Calculated properties

[r2SCAN] RbAgMoO4 (P21/m): electron effective mass = 2.50 electron masses
[r2SCAN] URh2Ge2 (I4/mmm): largest spin moment within a sphere = 2.49 μB
[r2SCAN] Ba3AgF7 (Cmcm): r2SCAN gap without the coupling = 3.36 eV
[r2SCAN] K4BiIn3O8 (R-3m): quadrupole coupling size (In) = 124 MHz, highest NQR line (In) = 20.6 MHz